Computed values

gaseous SiMe2F2, name: difluorodimethylsilane by G0W0@ωB97X-D3(BJ)//ωB97X-D3(BJ) (remark: not checked against measurements) → binding energy of occupied level 12 counted down from the HOMO, degenerate levels counted once 23.0 eV, binding energy of occupied level 13 counted down from the HOMO, degenerate levels counted once 23.6 eV, binding energy of occupied level 14 counted down from the HOMO, degenerate levels counted once 37.1 eV